Simulation summary

1. 4H-SiC [P6_3mc], Ga replacing C, 2b site, CN = 4 (Si), d_avg = 1.88 Å: r2SCAN with HSE06 band edges (remark: the host's gap may be too narrow; this method missed its lab check) (2+/1+) charge transition level above the VBM 0.72 eV, (2+/1+) charge transition level below the CBM 2.42 eV, (1+/0) charge transition level above the VBM 1.32 eV, (1+/0) charge transition level below the CBM 1.82 eV, (0/1−) charge transition level above the VBM 1.80 eV, (0/1−) charge transition level below the CBM 1.34 eV [observed: SiC (4H, P63mc): defect level above the valence band 267 meV (single crystal, for Ga, acceptor, cubic and hexagonal sites alike, photoluminescence), defect level above the valence band 290 meV (for Ga, acceptor, Hall effect)]
2. diamond cubic Si [Fd-3m], Al on Si's site next to Au on Si's site, net spin 1 μB at charge -1 and 0 μB at charge -2: HISS (remark: this method missed its lab check) (1−/2−) charge transition level above the VBM 1.19 eV, (1−/2−) charge transition level below the CBM 0.23 eV
3. substitutional Ge on the W site in freestanding 2H-WS2 monolayer: dielectric-dependent range-separated hybrid r2SCAN (remark: such values missed their lab check) (1+/0) charge transition level above the VBM 0.55 eV, (1+/0) charge transition level below the CBM 2.38 eV, (+1/0) transition level referenced to vacuum -5.88 eV, (0/1−) charge transition level above the VBM 1.46 eV, (0/1−) charge transition level below the CBM 1.46 eV, (0/-1) transition level referenced to vacuum -4.97 eV
4. substitutional Cr on the N site (Cr_N) in freestanding monolayer h-BN: rev-vdW-DF2 (remark: such values missed their lab check) (2+/1+) charge transition level above the VBM -1.75 eV, (+2/+1) transition level referenced to vacuum -7.72 eV, (1+/0) charge transition level above the VBM 0.64 eV, (+1/0) transition level referenced to vacuum -5.33 eV, (0/1−) charge transition level above the VBM 3.49 eV, (0/-1) transition level referenced to vacuum -2.49 eV
5. tetragonal GeO2, Mo replacing Ge: HSE06 (remark: less sure for a partly filled d or f shell; the host's gap may be too narrow) (2+/1+) charge transition level above the VBM 0.74 eV, (2+/1+) charge transition level below the CBM 3.06 eV, (1+/0) charge transition level above the VBM 2.45 eV, (1+/0) charge transition level below the CBM 1.35 eV
6. C [Fd-3m], N on C's site next to Si on C's site, in its lowest form at each charge: HSE06 (1+/0) charge transition level above the VBM 3.48 eV, pressure derivative of the (+1/0) level position above the valence-band maximum 12 meV/GPa, d(EC − ET)/dp, +1/0 level -6 meV/GPa
7. Sn-site P in free-standing 1T-SnS2 single layer: HSE06 (remark: the defect holds the carrier little better than the perfect sheet does; such values missed their lab check) (2+/1+) charge transition level above the VBM -0.36 eV, (2+/1+) charge transition level below the CBM 2.88 eV, (+2/+1) transition level referenced to vacuum -7.80 eV
8. alpha-Si3N4 [P31c], Zn replacing Si, Wyckoff 6c, CN = 4 (N), d_avg = 1.73 Å: HSE06 (remark: the host's gap may be too narrow) (0/1−) charge transition level above the VBM 0.81 eV, (0/1−) charge transition level below the CBM 5.33 eV, (1−/2−) charge transition level above the VBM 1.55 eV, (1−/2−) charge transition level below the CBM 4.58 eV
9. an extra Zn atom in organosilicate glass (SiCOH) with one methyl group to three Si, mean over cells' lowest sites: r2SCAN+rVV10 on r2SCAN geometries (remark: not checked against measurements; the glass is a bond-switching model) (2+/1+) charge transition level above the VBM 2.14 eV, (1+/0) charge transition level above the VBM 2.20 eV
10. Si2N2O [Cmc21], vacancy of N, net spin 0 μB at charge -1 and 1 μB at charge -2: HSE06 (1−/2−) charge transition level above the VBM 6.13 eV, (1−/2−) charge transition level below the CBM 0.47 eV
11. monoclinic HfO2, interstitial As atom: DD-RSH-CAM (remark: a lower state may be missing; this method missed its lab check) (3+/1+) charge transition level above the VBM 3.86 eV, (3+/1+) charge transition level below the CBM 2.93 eV, (1+/1−) charge transition level above the VBM 4.92 eV, (1+/1−) charge transition level below the CBM 1.87 eV, (1−/3−) charge transition level above the VBM 5.13 eV, (1−/3−) charge transition level below the CBM 1.65 eV
12. adatom of Ti on the Se face of free-standing Janus 2H-WSSe monolayer: r2SCAN+rVV10 + SOC (remark: such values missed their lab check) (2+/1+) charge transition level above the VBM -0.53 eV, (2+/1+) charge transition level below the CBM 2.11 eV, (+2/+1) transition level referenced to vacuum -5.96 eV
13. Pt-site Cr in free-standing 1T-PtSe2 single layer: HSE06 (remark: such values missed their lab check) (1+/0) charge transition level above the VBM -0.14 eV, (1+/0) charge transition level below the CBM 2.11 eV, (+1/0) transition level referenced to vacuum -6.27 eV, (0/1−) charge transition level above the VBM 0.62 eV, (0/1−) charge transition level below the CBM 1.35 eV, (0/-1) transition level referenced to vacuum -5.51 eV
14. ordered Hf0.5Zr0.5O2 [Cmmm], interstitial P atom: HSE06 (remark: a lower state may be missing; an unsure finite-size correction; the host's gap may be too narrow; this method missed its lab check) (5+/3+) charge transition level above the VBM 2.80 eV, (5+/3+) charge transition level below the CBM 2.52 eV
15. nitrogen substituting for oxygen in amorphous indium gallium oxide with In:Ga = 3:1, first shell of the O site before the defect is introduced: Ga at 2.01 Å, In at 2.07, 2.08 and 2.28 Å: r²SCAN (remark: a learned potential made the glass; not checked against measurements, and a related check on crystals missed; one site in one model) (1+/1−) charge transition level above the VBM 0.81 eV
16. zinc-blende AlAs [F-43m], Co replacing Al, lowest formation energy configuration for each q: DD-r2SCAN (remark: not checked against measurements) (0/1−) charge transition level above the VBM 0.38 eV, pressure derivative of the (0/-1) level position above the valence-band maximum 9 meV/GPa, d(EC − ET)/dp, 0/-1 level -28 meV/GPa
17. N_O in amorphous In-Ga-Zn-O (In:Ga:Zn = 2:1:1), site: O, original coordination: 4 In (2.10, 2.17, 2.19, 2.38 Å): r²SCAN (remark: a learned potential made the glass; not checked against measurements, and a related check on crystals missed; one site in one model; includes a lasting rearrangement of the glass) (1+/1−) charge transition level above the VBM 0.54 eV
18. single layer of 2H-MoTe2 in vacuum with two adjacent tellurium atoms missing from the same plane: dielectric-dependent range-separated hybrid r2SCAN (remark: the defect holds the carrier little better than the perfect sheet does; such values missed their lab check) (1−/2−) charge transition level above the VBM 1.69 eV, (1−/2−) charge transition level below the CBM 0.21 eV, (-1/-2) transition level referenced to vacuum -3.71 eV
19. cubic BAs [F-43m], As-on-B antisite defect paired with an interstitial H atom, lowest formation energy configuration for each q: HSE06 (remark: not checked against measurements) (0/1−) charge transition level above the VBM 1.67 eV, pressure derivative of the (0/-1) level position above the valence-band maximum 2 meV/GPa, d(EC − ET)/dp, 0/-1 level -8 meV/GPa
20. Zn2SnO4 [P4122], Pb on Zn's site, on the 4c site with 4 O neighbours at a mean 1.99 Å: r2SCAN with HSE06 band edges (remark: spin-orbit coupling matters here, and is left out; the host's gap may be too narrow) (2+/1+) charge transition level above the VBM 1.50 eV, (2+/1+) charge transition level below the CBM 1.77 eV, (1+/0) charge transition level above the VBM 1.94 eV, (1+/0) charge transition level below the CBM 1.33 eV
21. trigonal Te, interstitial Mo atom: r2SCAN+rVV10 with HSE06 band edges (remark: an unsure finite-size correction; a lower state may be missing; spin-orbit coupling matters here, and is left out; less sure for a partly filled d or f shell; a charge may not be stable; this method missed its lab check) (3+/2+) charge transition level above the VBM 0.07 eV, (3+/2+) charge transition level below the CBM 0.55 eV, (2+/1+) charge transition level above the VBM 0.27 eV, (2+/1+) charge transition level below the CBM 0.35 eV, (1+/0) charge transition level above the VBM 0.36 eV, (1+/0) charge transition level below the CBM 0.25 eV
22. Hf-site W in free-standing 1T-HfSe2 single layer: r2SCAN+rVV10 + SOC (remark: such values missed their lab check) (0/1−) charge transition level above the VBM 0.31 eV, (0/1−) charge transition level below the CBM 0.47 eV, (0/-1) transition level referenced to vacuum -5.41 eV
23. wurtzite BeO [P63mc], Y on Be's site: r2SCAN with HSE06 band edges (remark: less sure for a partly filled d or f shell; the host's gap may be too narrow; the carriers probably lie mostly on the host's atoms; this method missed its lab check) (1−/2−) charge transition level above the VBM 8.66 eV, (1−/2−) charge transition level below the CBM 0.90 eV
24. bixbyite Y2O3, Al replacing Y, at the 8a Wyckoff position with 6 O nearest neighbours, average distance 2.28 Å: DD-RSH-CAM (remark: the carriers may be the host's own; a charge may not be stable; the host's gap may be too wide) (4+/3+) charge transition level above the VBM 1.28 eV, (4+/3+) charge transition level below the CBM 5.80 eV, (3+/2+) charge transition level above the VBM 1.59 eV, (3+/2+) charge transition level below the CBM 5.49 eV, (2+/0) charge transition level above the VBM 2.17 eV, (2+/0) charge transition level below the CBM 4.91 eV
25. B-Ta2O5 [C2/c], Mg replacing Ta: r2SCAN with HSE06 band edges (remark: the host's gap is unsure; the carriers probably lie mostly on the host's atoms) (1+/0) charge transition level above the VBM 1.27 eV, (1+/0) charge transition level below the CBM 3.47 eV
26. Pd adsorbed on free-standing single-layer InSe: dielectric-dependent range-separated hybrid r2SCAN (remark: the defect holds the carrier little better than the perfect sheet does; such values missed their lab check) (1+/0) charge transition level above the VBM 0.38 eV, (1+/0) charge transition level below the CBM 2.80 eV, (+1/0) transition level referenced to vacuum -6.56 eV
27. Nb on Mo's site in free-standing monolayer MoS2 (2H) under 2% biaxial tension: dielectric-dependent range-separated hybrid r2SCAN (remark: such values missed their lab check) (0/1−) charge transition level above the VBM 0.87 eV, (0/1−) charge transition level below the CBM 1.37 eV, (0/-1) transition level referenced to vacuum -5.64 eV
28. rhombohedral AlF3, interstitial N atom: r2SCAN with HSE06 band edges (remark: a lower state may be missing; the guest may have taken a host atom's site; an unsure finite-size correction; the carriers may be the host's own; a charge may not be stable; the host's gap may be too narrow) (3+/1+) charge transition level above the VBM 1.77 eV, (3+/1+) charge transition level below the CBM 8.75 eV
29. hexagonal InN, interstitial F atom: DD-RSH-CAM (remark: an unsure finite-size correction; a lower state may be missing; this method missed its lab check) (1+/1−) charge transition level above the VBM 0.28 eV, (1+/1−) charge transition level below the CBM 0.40 eV
30. alpha-quartz SiO2, B replacing Si paired with P replacing Si, lowest formation energy configuration for each q: r²SCAN (remark: its two charges lie on unlike sites or axes; not checked against measurements) (1+/0) charge transition level above the VBM 0.13 eV, pressure derivative of the (+1/0) level position above the valence-band maximum 58 meV/GPa, d(EC − ET)/dp, +1/0 level 35 meV/GPa
31. wurtzite GaN, interstitial Au atom: r2SCAN with HSE06 band edges (remark: a lower state may be missing; spin-orbit coupling matters here, and is left out; less sure for a partly filled d or f shell; the host's gap may be too narrow) (1+/0) charge transition level above the VBM 3.04 eV, (1+/0) charge transition level below the CBM 0.17 eV
32. zinc-blende SiGe [F-43m], Cr on Si's site, an ordered alloy, in its lowest form at each charge: r²SCAN (remark: not checked against measurements) (0/1−) charge transition level above the VBM 0.60 eV, pressure derivative of the (0/-1) level position above the valence-band maximum 3 meV/GPa, d(EC − ET)/dp, 0/-1 level -21 meV/GPa